Simulation summary

Compound; Space group; Case; Theory; Result
rhombohedral Zr8CoNi5Pd3Pb8; R3m; -; DFT (PBEsol); bulk modulus K 126 GPa
rhombohedral W4Al; R-3m; -; r2SCAN meta-GGA; atomic volume 15.7 A^3/atom
BiScIrO6; Pna21; -; r²SCAN+rVV10; "ρ 8.05 g/cm^3; decomposition energy (negative if stable) 31 meV per atom; atomisation energy per atom 5.29 eV per atom"
orthorhombic Sr2NiGa5Si; Pmma; -; r2SCAN meta-GGA; formation energy -0.50 eV per atom
rhombohedral B7C6N7; R3m; -; r2SCAN meta-GGA; atomic volume 5.8 A^3/atom
monoclinic LaSbTe3; P21/m; -; r²SCAN+rVV10; formation energy -1.00 eV per atom
RbBF4; Pnma; -; r2SCAN meta-GGA; electronic part of the relative permittivity at the r²SCAN level 1.83
hexagonal Mn2GeC; P63/mmc; -; r2SCAN meta-GGA; "maximum magnetic moment on an individual atom 2.10 μB; saturation magnetic polarisation Js 0.00 T; absolute value of the spin polarization at EF 0.00 %; E(lowest non-FM order) − E(FM) -62 meV per magnetic atom"
MgFe3Cu2Al4; P4/mmm; -; r²SCAN+rVV10; bulk modulus K 110 GPa
orthorhombic MnIrSi(100) surface; Pnma; -; r2SCAN meta-GGA; surface energy 1.85 J/m^2
orthorhombic MnAlSi(210) surface; Pnma; without spin polarization; r2SCAN meta-GGA; surface energy 2.09 J/m^2
La2Zn3P4; P63/mmc; -; r²SCAN+rVV10; computed minimum direct band gap 0.97 eV
orthorhombic MoFeBe; Imma; -; r2SCAN meta-GGA; net magnetic moment μ 0.72 μB/atom
trigonal Co2Pd; P-3m1; -; r2SCAN meta-GGA; formation energy 0.10 eV per atom
monoclinic Zr5O3; C2/m; -; r2SCAN meta-GGA; atomic volume 14.9 A^3/atom
monoclinic CrZn3P4; P21/c; -; r²SCAN+rVV10; atomic volume 16.6 A^3/atom
cubic La4H7; P-43m; -; r2SCAN meta-GGA; bulk modulus K 58 GPa
ilmenite-type calcium metaplumbate; -; -; r²SCAN+rVV10; bulk modulus K 121 GPa
Cr3Fe3Si2P; P-62m; -; r2SCAN meta-GGA; "ρ 6.33 g/cm^3; decomposition energy (negative if stable) 58 meV per atom; atomisation energy per atom 4.39 eV per atom; density of states at the Fermi energy 0.28 per eV per atom"
triclinic Cu2CTe3; P1; -; r²SCAN+rVV10; formation energy -0.01 eV per atom
monoclinic VCr2CoAs3; P21/m; -; r²SCAN+rVV10; atomic volume 14.9 A^3/atom
triclinic TiTaS6(10-1) surface; P-1; -; r2SCAN meta-GGA; surface energy 0.21 J/m^2
La2HfTcO7; C2221; -; r2SCAN meta-GGA; atomic volume 14.3 A^3/atom
tetragonal LaNiInRuO6; P42; -; r²SCAN+U; "ρ 7.21 g/cm^3; decomposition energy (negative if stable) 35 meV per atom"